DFT results

We ran r2SCAN on Ni4PdCu (space group C2/m) and found that its Ni 3d PDOS per atom integrated over occupied states is 8.8, its normalized first moment of the occupied Ni 3d projected density of states about E$_{F}$ is -2.06 eV, its Pd 4d PDOS per atom integrated over occupied states is 9.4, its normalized first moment of the occupied Pd 4d projected density of states about E$_{F}$ is -3.63 eV, its Cu 3d PDOS per atom integrated over occupied states is 9.7 and its normalized first moment of the occupied Cu 3d projected density of states about E$_{F}$ is -2.91 eV.
We ran r2SCAN on monoclinic Zn$_{3}$TeO$_{6}$ (space group C2/c) and found that its Zn 3d PDOS per atom integrated over occupied states is 9.9, its DOS-weighted average of E − E$_{VBM}$ over occupied Zn 3d states is -4.29 eV, its Te 5s PDOS per atom integrated over occupied states is 0.7, its DOS-weighted average of E − E$_{VBM}$ over occupied Te 5s states is -9.93 eV, its Te 5p PDOS per atom integrated over occupied states is 1.2 and its DOS-weighted average of E − E$_{VBM}$ over occupied Te 5p states is -5.71 eV.
We ran r2SCAN+rVV10 on orthorhombic Tl$_{2}$KI$_{3}$ (space group Immm) and found that its K 3p PDOS per atom integrated over occupied states is 6.0, its DOS-weighted average of E − E$_{VBM}$ over occupied K 3p states is -13.16 eV, its Tl 6s PDOS per atom integrated over occupied states is 2.0, its DOS-weighted average of E − E$_{VBM}$ over occupied Tl 6s states is -4.04 eV, its Tl 6p PDOS per atom integrated over occupied states is 0.9 and its I 5p PDOS per atom integrated over occupied states is 5.4.
We ran r2SCAN+rVV10 on trigonal PtAgRbCl$_{6}$ (space group P312) and found that its Cl 3p PDOS per atom integrated over occupied states is 5.4 and its DOS-weighted average of E − E$_{VBM}$ over occupied Cl 3p states is -2.67 eV.
When tetragonal TiAg$_{2}$SiO$_{5}$ (space group P4/nmm) is calculated with r2SCAN, the O 2p PDOS per atom integrated over occupied states is 5.0 and the DOS-weighted average of E − E$_{VBM}$ over occupied O 2p states is -3.90 eV.
We ran r2SCAN on tetragonal Pd$_{4}$MnLa$_{2}$Ge$_{3}$ (space group P$\bar{4}$m2) and found that its Pd 4d PDOS per atom integrated over occupied states is 9.2, its normalized first moment of the occupied Pd 4d projected density of states about E$_{F}$ is -3.61 eV, its Ge 4s PDOS per atom integrated over occupied states is 1.4, its normalized first moment of the occupied Ge 4s projected density of states about E$_{F}$ is -8.88 eV, its Ge 4p PDOS per atom integrated over occupied states is 2.9 and its normalized first moment of the occupied Ge 4p projected density of states about E$_{F}$ is -3.00 eV.
When orthorhombic BiIn$_{2}$Ca$_{8}$ (space group Immm) is calculated with r2SCAN, the In 5s PDOS per atom integrated over occupied states is 1.6, the normalized first moment of the occupied In 5s projected density of states about E$_{F}$ is -5.49 eV, the In 5p PDOS per atom integrated over occupied states is 3.9, the normalized first moment of the occupied In 5p projected density of states about E$_{F}$ is -1.45 eV, the Bi 6s PDOS per atom integrated over occupied states is 1.8 and the normalized first moment of the occupied Bi 6s projected density of states about E$_{F}$ is -11.46 eV.
When trigonal PdFrIO$_{6}$ (space group P312) is calculated with r2SCAN, the Pd 4d PDOS per atom integrated over occupied states is 7.9, the DOS-weighted average of E − E$_{VBM}$ over occupied Pd 4d states is -3.41 eV, the I 5p PDOS per atom integrated over occupied states is 1.5, the DOS-weighted average of E − E$_{VBM}$ over occupied I 5p states is -6.22 eV, the O 2p PDOS per atom integrated over occupied states is 4.9 and the DOS-weighted average of E − E$_{VBM}$ over occupied O 2p states is -2.71 eV.